V2Se3SH2 (space group No. 6) was studied in HSE12 (remark: doubtful: it includes the strain energy of another functional's geometry), where its mixing energy relative to VSe2H and VS2H in the R3m structure equals -0.601 meV per atom. Within HSE12, VSeSH (space group No. 6) (remark: doubtful: it includes the strain energy of another functional's geometry) is found to have a mixing energy relative to VSe2H and VS2H in the R3m structure of -2.469 meV per atom.